DFT results

the Rh monomer at an A step (square microfacet) on Au(111) was studied in RPBE (remark: the same calculation in r2SCAN+rVV10 missed its lab check on metal adatoms; the adatom is metastable, as it's lower once it enters or rearranges the surface), where its adsorption energy at the step foot, relative to the free atom (negative = bound) equals -3.496 eV.
an adsorbed Pd monomer at a type-B step (triangular microfacet) on Rh(111) was studied in RPBE (remark: the same calculation in r2SCAN+rVV10 missed its lab check on metal adatoms), where its adsorption energy at the step foot, relative to the free atom (negative = bound) equals -3.233 eV.